DFT-PBE gives H-lanthanum borate (010) (7.7 Å thick film) an average nearest-neighbor distance ⟨dNN⟩ of 1.572 angstrom, an extent of the slab's atomic coordinates along the surface normal of 7.084 angstrom and a shortest interatomic contact of 1.366 angstrom.
DFT-PBE gives cubic barium yttrium tantalate (110) (9.0 Å thick film) an average nearest-neighbor distance ⟨dNN⟩ of 2.160 angstrom, an extent of the slab's atomic coordinates along the surface normal of 8.564 angstrom and a shortest interatomic contact of 1.872 angstrom.
DFT-PBE predicts that the (10-10) surface of Ti in P6/mmm (6.6 Å film) has an average nearest-neighbor distance ⟨dNN⟩ of 2.592 angstrom, an extent of the slab's atomic coordinates along the surface normal of 4.894 angstrom and a shortest interatomic contact of 2.533 angstrom.
DFT-PBE gives monoclinic AlBN2 (010) in Cm, monoclinic (4.1 Å thick film) an average nearest-neighbor distance ⟨dNN⟩ of 1.571 angstrom, an extent of the slab's atomic coordinates along the surface normal of 2.887 angstrom and a shortest interatomic contact of 1.446 angstrom.
DFT (LDA) gives the (11-20) surface of PdNiAl3 in P3m1 (6.1 Å film) an average nearest-neighbor distance ⟨dNN⟩ of 2.428 angstrom, an extent of the slab's atomic coordinates along the surface normal of 4.157 angstrom and a shortest interatomic contact of 2.347 angstrom.
DFT-PBE predicts that rhombohedral K4NaCl5 (11-20) in R-3m, rhombohedral (6.6 Å thick film) has an average nearest-neighbor distance ⟨dNN⟩ of 3.021 angstrom, an extent of the slab's atomic coordinates along the surface normal of 4.480 angstrom and a shortest interatomic contact of 2.769 angstrom.
DFT-PBE gives tetragonal TiNbO4 (100) in I-4m2, tetragonal (3.9 Å thick film) an average nearest-neighbor distance ⟨dNN⟩ of 1.879 angstrom, an extent of the slab's atomic coordinates along the surface normal of 2.331 angstrom and a shortest interatomic contact of 1.808 angstrom.
DFT-PBE predicts that CaC2-type lanthanum dicarbide (110) (5.6 Å thick film) has an average nearest-neighbor distance ⟨dNN⟩ of 1.746 angstrom, an extent of the slab's atomic coordinates along the surface normal of 2.807 angstrom and a shortest interatomic contact of 1.301 angstrom.
DFT-r2SCAN gives η-MgZn2 (10-10) in P6_3/mmc, hexagonal (4.5 Å thick film) an average nearest-neighbor distance ⟨dNN⟩ of 2.673 angstrom, an extent of the slab's atomic coordinates along the surface normal of 3.050 angstrom and a shortest interatomic contact of 2.472 angstrom.
DFT-PBEsol gives the (100) surface of Pt2Si in I4/mmm (9.8 Å film) an average nearest-neighbor distance ⟨dNN⟩ of 2.434 angstrom, an extent of the slab's atomic coordinates along the surface normal of 8.000 angstrom and a shortest interatomic contact of 2.403 angstrom.
DFT-PBEsol gives L12 Fe3Pt (111) in Pm-3m, cubic (4.2 Å thick film) an average nearest-neighbor distance ⟨dNN⟩ of 2.557 angstrom, an extent of the slab's atomic coordinates along the surface normal of 2.114 angstrom and a shortest interatomic contact of 2.545 angstrom.
DFT-PBEsol predicts that the (111) surface of Mg3Sn in Pm-3m (7.7 Å film) has an average nearest-neighbor distance ⟨dNN⟩ of 3.119 angstrom, an extent of the slab's atomic coordinates along the surface normal of 5.199 angstrom and a shortest interatomic contact of 3.112 angstrom.
DFT-PBEsol predicts that orthorhombic W3Mo (010) in Cmmm, orthorhombic (4.5 Å thick film) has an average nearest-neighbor distance ⟨dNN⟩ of 2.583 angstrom, an extent of the slab's atomic coordinates along the surface normal of 2.093 angstrom and a shortest interatomic contact of 2.546 angstrom.
DFT (LDA) predicts that the (001) surface of Ni3Sn4 in C2/m (5.0 Å film) has an average nearest-neighbor distance ⟨dNN⟩ of 2.503 angstrom, an extent of the slab's atomic coordinates along the surface normal of 2.946 angstrom and a shortest interatomic contact of 2.483 angstrom.
DFT-PBEsol gives monoclinic GeSn2N4 (010) in P2_1/m, monoclinic (6.6 Å thick film) an average nearest-neighbor distance ⟨dNN⟩ of 1.888 angstrom, an extent of the slab's atomic coordinates along the surface normal of 5.736 angstrom and a shortest interatomic contact of 1.749 angstrom.
DFT-PBEsol gives a film, in (111) orientation, of cobalt disilicide (~9 Å thick, outermost Si replaced by Ti) an average nearest-neighbor distance ⟨dNN⟩ of 2.294 angstrom, a vertical distance between the top and bottom atoms of 7.868 angstrom and a distance from a substituted site to the nearest host atom in the film of 2.364 angstrom.